[optB88-vdW//rev-vdW-DF2] the reaction HCHO* → HCO* + H* on Ru(0001) precovered with 11.8 F per nm², 1.02 nm² cell (remark: the same calculation in rev-vdW-DF2 missed its lab check on clean surfaces' barriers; the barrier may be far too high, as the path may not begin at the reactant's lowest pose; any barrier to entering the layer is left out): transition-state energy referenced to the vapour-phase reactant = -0.05 eV
[RPBE//rev-vdW-DF2] elementary step CH3CH(CH3)OH* → CH3CH(CH3)O* + H* on (CH3)3CN-covered Mo(110) with 2.9 preadsorbed (CH3)3CN per nm², in-plane cell area 1.75 nm² (remark: any barrier to entering the layer is left out): transition-state energy referenced to the vapour-phase reactant = 1.47 eV